Simulation summary

formula & space group & case & method & remark & result \\
\hline
reaction CpRh(CO)2(g) + PH$_{3}$(g) → Rh(PH$_{2}$)(CO)$_{2}$(g) + C5H6(g) & - & - & PBE0-D3(BJ)//ωB97X-D3(BJ) & the same calculation in ωB97M-V missed its lab check on activation energies; the saddle lies below the separated products & 298 K activation enthalpy for the singlet channel measured from the separated-reactant asymptote 70.2 kJ/mol \\
SiH$_{3}$N(CH$_{3}$)$_{2}$(ads) → SiH$_{2}$N(CH$_{3}$)$_{2}$(ads) + H(ads) on tetragonal MoSi$_{2}$(110) (Mo/Si termination) & - & - & RPBE//rev-vdW-DF2 & not checked against measurements & reaction energy for separately adsorbed reactants and products -0.03 eV \\
SiO$_{2}$/Si$_{3}$N$_{4}$ & - & O atom (bonded to 2 Si at 1.64 to 1.65 Å with an angle of 115°; 4.7 Å from the defect's centre; 1.4 Å into the amorphous SiO2 from the interface) at an O vacancy (charge 0; 5.2 Å into the amorphous SiO2 from the interface) in a stack & HSE06 & one small model of the interface & O IAO charge (ground state) -0.89 e \\
protolytic elimination of HBr from TaBr$_{3}$F$_{2}$ + HF to form TaBr$_{2}$F$_{3}$ in the gas phase & - & - & ωB97M-V//ωB97X-D3(BJ) & this method missed its lab check on transition metals' reaction enthalpies & ΔH$_{r}$(T = 298 K) -34.9 kJ/mol; Δ$_{r}$G(100 °C, 1 bar) -40.8 kJ/mol; Δ$_{r}$G(200 °C, 1 bar) -42.5 kJ/mol; Δ$_{r}$G(300 °C, 1 bar) -44.2 kJ/mol; Δ$_{r}$G(400 °C, 1 bar) -45.9 kJ/mol \\
indium zinc oxide (amorphous, 5 In per 1 Zn) & - & In atom (bonded to 5 O at 2.05 to 2.34 Å), defect-free, quenched sample 4 & LAK on r2SCAN geometries & such values missed their lab check, which had only other elements; a learned potential made the glass & QCC C_Q for In-115 -349 MHz \\
protolytic elimination of HBr from MoO$_{2}$Br$_{2}$ + PH$_{3}$ to form MoO$_{2}$(PH$_{2}$)Br in the gas phase & - & - & transition-state theory with Eckart tunneling on PW6B95-D3(BJ)//ωB97X-D3(BJ) & the same calculation in ωB97M-V missed its lab check on rates & log10 of the bimolecular rate constant in cm³/(molecule·s) at 100 °C (high-pressure limit) -29.8; log10 of the bimolecular rate constant in cm³/(molecule·s) at 200 °C (high-pressure limit) -26.3; log10 of the bimolecular rate constant in cm³/(molecule·s) at 300 °C (high-pressure limit) -24.0; log10 of the bimolecular rate constant in cm³/(molecule·s) at 400 °C (high-pressure limit) -22.3 \\
β-Ga2O3 & C2/m & N on O's site next to Sn on Ga's site, charge +1, spin 1/2, on the Ga site with 6 O at a mean 2.00 Å and the O site with 3 Ga at a mean 1.87 Å, about Cs symmetry, nucleus: O with 3 Ga at 1.85 to 1.98 Å, 2.66 Å from the atom with the most spin & r2SCAN on HSE06 geometries & - & ¹⁷O quadrupole coupling constant 4.91 MHz; spin density integrated over the atom's Voronoi cell 0.070 electrons \\
intermediate in the aqueous cleavage of the Si-H bond of Si(OSiH3)2(SiH3)-H (a cluster model of silicon's native oxide) by water (helped by H3PO4) & - & 3 further explicit waters, etchant at 1 mol/L, associative path; at this point: adduct & ωB97M-V/SMD//B3LYP-D4 & - & Wiberg bond order between the central Si and the leaving H 0.83; IAO charge on the central Si atom 1.20 e; IAO-derived partial atomic charge on the H being displaced -0.22 e \\
sphalerite-type AlN with Be and Zr occupying 12.5% and 12.5% of the cation sublattice, respectively & - & stress-free, one quasi-random Al36Be6Zr6N48 cell & r2SCAN+rVV10 & - & volume/cation 21.33 Å^3 \\
wurtzite GaN & P63mc & Fe on Ga's site next to Ge on Ga's site, net spin 5 μB at charge +1 and 4 μB at charge 0 & HSE06 & such values missed their lab check & E(q = +1, R$_{eq}$ of q = 0) − E(q = +1, R$_{eq}$ of q = +1) 0.55 eV; HR factor, q = +1, starting at the q = 0 geometry 7.8; effective phonon frequency ħΩ for charge state +1 in the +1/0 configuration coordinate diagram 65 meV; E(q = 0, R$_{eq}$ of q = +1) − E(q = 0, R$_{eq}$ of q = 0) 0.53 eV; HR factor, q = 0, starting at the q = +1 geometry 7.9; effective phonon frequency ħΩ for charge state 0 in the +1/0 configuration coordinate diagram 61 meV \\
ZrC & Fm$\bar{3}$m & in tension along [100], other stresses relaxed & r2SCAN & - & interatomic distance of the most elongated Zr-C neighbor pair at 0% strain in tension 2.356 Å; interatomic distance of the most elongated Zr-C neighbor pair at 1% strain in tension 2.380 Å; interatomic distance of the most elongated Zr-C neighbor pair at 2.5% strain in tension 2.415 Å; interatomic distance of the most elongated Zr-C neighbor pair at 5% strain in tension 2.474 Å; interatomic distance of the most elongated Zr-C neighbor pair at 7.5% strain in tension 2.533 Å \\
Ti(N(CH3)2)3Cp adsorbed on Si-terminated C54-TiSi2(111) precovered with 2.8 (Cp) per nm² & - & 1.82 nm² cell & rev-vdW-DF2 & this method missed its lab check on clean surfaces; it binds differently on the clean surface & ΔE$_{ads}$ relative to the clean surface (positive = weaker adsorption) 0.55 eV \\
OH-terminated m-ZrO$_{2}$($\bar{1}$11) (4.5 bridging OH nm⁻²) & - & S atom (bonded to H and C, and to Zr of the surface) of intact adsorbed PhSH, coverage 0.75 per nm² & PBEsol ΔSCF on r2SCAN+rVV10 geometries & not checked against measurements; at best metastable, as a reacted form is lower & core-level S 2p3/2 binding-energy shift (relative to S bonded to H and C in gaseous PhSH) -0.64 eV \\
transition state in the aqueous cleavage of the Si-H bond of Si(GeH3)3-H (a cluster model of SiGe) by water (helped by H3PO4) & - & 3 further explicit waters, etchant at 1 mol/L, direct path with no adduct; at this point: Si-O forms, Si-H breaks and 4 H transfers & B3LYP-D4/C-PCM & - & Si–H distance to the leaving group 1.749 Å; unsigned wavenumber of the imaginary mode 839 cm-1; length of the forming Si–O bond 2.025 Å; bond angle between the attacking and departing groups 177 ° \\
single Hf adatom on the Al(100) surface & - & - & PBEsol & the same calculation in r2SCAN+rVV10 missed its lab check on metal adatoms & E$_{ads}$ (vs. isolated atom, negative = bound) -5.214 eV \\
V_O + 2 N (replacing 2 O beside the vacancy) near the a-InGaZnO$_{4}$/a-SiO$_{2}$ interface (model no. 2) & - & 3.2 Å into the amorphous InGaZnO4 from interface 1 & HSE06 & one site in one model; involves a charge at which two N have bonded as N2 or its anion; the defect moves or rebonds away from this site; this method missed its lab check & A$_{iso}$(14N) of the atom with the highest spin population, q = +5 30.6 MHz \\